Computed values

| Formula | Symmetry | Case | Functional | Remark | Result | experimental value |
|---|---|---|---|---|---|---|
| SnSi5C3Ge3 | P3m1 | - | SevenNet-0 (machine-learned potential) | doubtful: it relaxed to a cell whose proportions differ from the given one's by over 8% | shear modulus (Hill average) 37.41 GPa; Young's modulus (Hill average) 100.2 GPa; elastic constant C11 145.2 GPa; elastic constant C12 75.12 GPa; elastic constant C13 76.28 GPa; elastic constant C33 198.7 GPa | - |
| LiAg7 | Fm-3m | with the lattice vectors of LiPt7 | PET-OMAD-S (machine-learned potential) | - | shear modulus (Hill average) 56.20 GPa; Young's modulus (Hill average) 152.3 GPa; elastic constant C11 217.2 GPa; elastic constant C12 154.6 GPa; elastic constant C44 83.11 GPa; Poisson's ratio (Hill average) 0.355 | - |
| wurtzite SiGe | P63mc | - | PET-OMat-S (machine-learned potential) | - | shear modulus (Hill average) 51.93 GPa; Young's modulus (Hill average) 125.4 GPa; energy relative to the P3m1 structure 6.34 meV/atom | - |
| Ba2GaTaN4 | P4mm | - | MACE-MPA-0+D3(BJ) (machine-learned potential) | - | shear modulus (Hill average) 40.02 GPa; Young's modulus (Hill average) 107.2 GPa; elastic constant C11 161.7 GPa; elastic constant C12 133.1 GPa; elastic constant C13 65.97 GPa; elastic constant C33 162.7 GPa | - |
| ordered Mg0.5Zn0.5Se | P3m1 | - | MACE-MPA-0 (machine-learned potential) | - | shear modulus (Hill average) 20.86 GPa; Young's modulus (Hill average) 55.03 GPa; elastic constant C11 80.83 GPa; elastic constant C12 40.09 GPa; elastic constant C13 30.43 GPa; elastic constant C33 93.12 GPa | - |
| SiC | Imm2 | - | PBE | - | shear modulus (Hill average) 132.4 GPa; Young's modulus (Hill average) 320.0 GPa; Poisson's ratio (Hill average) 0.208; longitudinal speed of sound in a polycrystal 11.11 km/s; transverse speed of sound in a polycrystal 6.745 km/s | SiC (phase not stated): Young's modulus 450 GPa (bulk form), Poisson's ratio 0.17 (single crystal), longitudinal speed of sound 13.06 km/s, transverse speed of sound 7.8 km/s (ceramic, armour-grade tile, density 3.154 g/cm3, ultrasonic); SiC (α, P63mc): shear modulus 191 GPa (polycrystal, dynamic resonance) |
| ScNbN2Cl2 | P-6m2 | - | MACE-MPA-0 (machine-learned potential) | - | shear modulus (Hill average) 15.32 GPa; Young's modulus (Hill average) 41.29 GPa; elastic constant C11 100.8 GPa; elastic constant C12 42.50 GPa; elastic constant C13 10.31 GPa; elastic constant C33 85.87 GPa | - |
| cubic AlP | - | - | r²SCAN+D4 | - | shear modulus (Hill average) 52.10 GPa; Young's modulus (Hill average) 131.7 GPa; elastic constant C11 139.6 GPa; elastic constant C12 69.45 GPa; elastic constant C44 67.92 GPa | - |
| MgPb3 | Pm-3m | - | EAM (force field) | - | shear modulus (Hill average) 12.72 GPa; Young's modulus (Hill average) 34.99 GPa; elastic constant C11 55.27 GPa; elastic constant C12 42.38 GPa; elastic constant C44 20.00 GPa | - |
| SrNbO3 | Pm-3m | with the lattice vectors of SrFeO3 | PBE | - | shear modulus (Hill average) 126.6 GPa; Young's modulus (Hill average) 338.2 GPa; elastic constant C11 691.8 GPa; elastic constant C12 169.9 GPa; elastic constant C44 74.38 GPa; Poisson's ratio (Hill average) 0.336 | - |
| B4N3P | P-6m2 | - | GFN1-xTB (tight binding) | doubtful: it relaxed to a cell whose proportions differ from the given one's by over 8% | shear modulus (Hill average) 39.61 GPa; Young's modulus (Hill average) 106.7 GPa; elastic constant C11 567.6 GPa; elastic constant C12 365.0 GPa; elastic constant C13 7.59 GPa; elastic constant C33 20.24 GPa | - |
| Nb5C6 | P63/mcm | - | PET-OMat-S (machine-learned potential) | - | shear modulus (Hill average) 124.3 GPa; Young's modulus (Hill average) 317.1 GPa; elastic constant C11 414.6 GPa; elastic constant C12 120.2 GPa; elastic constant C13 169.0 GPa; elastic constant C33 370.4 GPa | - |
| KBiO2 | R-3m | - | MACE-MPA-0 (machine-learned potential) | - | shear modulus (Hill average) 34.23 GPa; Young's modulus (Hill average) 87.73 GPa; elastic constant C11 128.0 GPa; elastic constant C12 45.39 GPa; elastic constant C13 37.99 GPa; elastic constant C33 106.8 GPa | - |
| skutterudite FeSb3 | - | with the lattice vectors of RhSb3 | SevenNet-0 (machine-learned potential) | - | shear modulus (Hill average) 20.86 GPa; Young's modulus (Hill average) 55.88 GPa; elastic constant C11 100.5 GPa; elastic constant C12 36.83 GPa; elastic constant C44 15.61 GPa; Poisson's ratio (Hill average) 0.340 | - |
| YRu2RhSi2 | Cmmm | - | PET-OMat-S (machine-learned potential) | - | shear modulus (Hill average) 91.76 GPa; Young's modulus (Hill average) 235.1 GPa | - |
| ordered Hg0.5Zn0.5Se | P3m1 | - | Stillinger-Weber (force field) | - | shear modulus (Hill average) 22.79 GPa; Young's modulus (Hill average) 60.59 GPa; elastic constant C11 100.1 GPa; elastic constant C12 47.17 GPa; elastic constant C13 38.66 GPa; elastic constant C33 86.00 GPa | - |
| InAlPBi | Pm | - | PET-OMAD-S+D3(BJ) (machine-learned potential) | - | shear modulus (Hill average) 19.42 GPa; Young's modulus (Hill average) 52.25 GPa; Poisson's ratio (Hill average) 0.345; longitudinal speed of sound in a polycrystal 3.756 km/s; transverse speed of sound in a polycrystal 1.827 km/s; elastic Debye temperature 203.1 K | - |
| BaO2 | I4/mmm | on the lattice of SrO2 | r²SCAN+rVV10 | - | shear modulus (Hill average) 52.25 GPa; Young's modulus (Hill average) 142.2 GPa; elastic constant C11 277.3 GPa; elastic constant C12 240.0 GPa; elastic constant C13 57.32 GPa | - |
| CaAl2S4 | Fd-3m | - | PET-OMat-S (machine-learned potential) | - | shear modulus (Hill average) 10.25 GPa; Young's modulus (Hill average) 29.33 GPa; elastic constant C11 75.63 GPa; elastic constant C12 67.53 GPa; elastic constant C44 18.74 GPa; Poisson's ratio (Hill average) 0.430 | - |
| TlGa3AlAs5 | R3m | - | GFN1-xTB (tight binding) | - | shear modulus (Hill average) 22.62 GPa; Young's modulus (Hill average) 58.93 GPa; elastic constant C11 83.13 GPa; elastic constant C12 34.61 GPa; elastic constant C13 29.33 GPa; elastic constant C33 95.21 GPa | - |
| ordered Sn0.2Si0.3Ge0.5 | Imm2 | - | GFN1-xTB (tight binding) | - | shear modulus (Hill average) 32.20 GPa; Young's modulus (Hill average) 84.27 GPa; Poisson's ratio (Hill average) 0.308; Vickers hardness (empirical estimate) 4.863 GPa; longitudinal speed of sound in a polycrystal 5.027 km/s; transverse speed of sound in a polycrystal 2.646 km/s | - |
| ordered Ga0.25In0.75As | Pmm2 | - | PBEsol | doubtful | shear modulus (Hill average) 27.13 GPa; Young's modulus (Hill average) 70.69 GPa; Poisson's ratio (Hill average) 0.302; Vickers hardness (empirical estimate) 4.097 GPa; longitudinal speed of sound in a polycrystal 4.159 km/s; transverse speed of sound in a polycrystal 2.213 km/s | - |
| rocksalt SrTe | - | - | SevenNet-l3i5+D3(BJ) (machine-learned potential) | - | shear modulus (Hill average) 16.42 GPa; Young's modulus (Hill average) 42.99 GPa; elastic constant C11 80.32 GPa; elastic constant C12 16.06 GPa; elastic constant C44 10.11 GPa; Poisson's ratio (Hill average) 0.309 | - |
| Mn3Co2NiPb6 | Cmmm | - | MACE-MPA-0 (machine-learned potential) | - | shear modulus (Hill average) 27.85 GPa; Young's modulus (Hill average) 72.38 GPa; Poisson's ratio (Hill average) 0.299; longitudinal speed of sound in a polycrystal 3.023 km/s; transverse speed of sound in a polycrystal 1.618 km/s; elastic Debye temperature 196.2 K | - |